At the PBEsol level, Ag-site Zr impurity at the edge dislocation (b = 1/2⟨110⟩) in Ag (Fm-3m) (b = 1/2⟨110⟩, ξ ∥ ⟨112⟩, (111) glide plane, defect repeated periodically every 9.9 Å along the line) shows a distance from Zr to its nearest atom (in the bulk) of 2.89 Å and a Löwdin charge of Zr (in the bulk) of -0.21 e.